Calculated properties

| Formula | Method | Remark | VBO (film − the substrate) [eV] | CBO (film − the substrate) [eV] |
|---|---|---|---|---|
| BaTiO3 (11-20) [R3m] with a ZnIn2Se4 (100) [I-4] overlayer | r²SCAN+rVV10 with HSE06 band edges | - | 1.72 | -0.13 |
| ZnO2H2 (101) [P212121] with a Sr2Ge (100) [Pnma] overlayer | r²SCAN+rVV10 with HSE06 band edges | - | 4.46 | 0.32 |
| P3121 Te(10-10) on Ima2 Ba2In2O5(100) | r²SCAN+rVV10 with HSE06 band edges | - | 2.00 | 0.23 |
| HfSe3 (101) [P21/m] with a Si3N4 (10-10) [P63/m] overlayer | r²SCAN+rVV10 with HSE06 band edges | - | -1.30 | 3.66 |
| P63/mmc WS2(0001) on 6H SiC(0001)B | r²SCAN+rVV10 with HSE06 band edges | - | 0.23 | -1.18 |
| CuAlSe2 (110) [I-42d] with an AlAs (110) [F-43m] overlayer, fit 3 | HSE | this method missed its lab check | 0.24 | -0.09 |
| Ba2SnO4 (001) [I4/mmm] with a MgSiAs2 (001) [I-42d] overlayer | r²SCAN+rVV10 with HSE06 band edges | - | 3.11 | 0.44 |
| Ca2Si (001) [Pnma] with a PbO (100) [Pbcm] overlayer | r²SCAN+rVV10 with HSE06 band edges | - | -2.62 | -0.40 |